DFT results

Crystal  System  Functional  Remark  Smallest-magnitude principal component of the indium-115 hyperfine interaction [MHz]  ¹¹⁵In A-tensor principal component (middle in magnitude) [MHz]  Principal ¹¹⁵In hyperfine coupling constant of largest magnitude [MHz]
cubic In2O3  Hg_{In} defect, charge 0, spin 1/2, on the In site with 6 O at a mean 2.19 Å, about C2 symmetry, nucleus: In with 6 O at 2.13 to 2.23 Å, 2.21 Å from the atom with the most spin, mean of 2 alike  HSE06 hybrid DFT  the isotropic part lacks core polarization  -38.4  -41.5  -42.1